Simulation summary

We ran B3LYP-D4/C-PCM with 12 explicit outer waters on [Au(C$_{3}$H$_{3}$O$_{4}$)(H$_{2}$O)$_{3}$]2+ (solvent: water) (square planar, singlet, ligand bound by 1 carboxyl O, protonated at carboxyl O; ligand, in any protonation state: malonate) (remark: a species may have a lower form) and found that its mean bond length from Au to the ligand's carboxyl O is 1.992 Å, its mean bond length from Au to water is 2.008 Å, its number of hydrogen bonds donated to the outer waters is 6 and its number of hydrogen bonds accepted from the outer waters is 4.